Task: estimate the LDA on r2SCAN+rVV10 geometries result for a T-phase (P42/nmc) HfO2 (100) film with 8 layers of metal ions and vacuum on both sides (indexed with a = 3.6 Å, b = 3.6 Å, c = 5.2 Å, coverage of 2 H2O per 37 Å² on each surface) (remark: the same calculation in r2SCAN+rVV10 missed its lab check).
Answer: surface energy γ (mean of both faces, relative to the crystal and free H2O at 0 K) 0.01 J/m²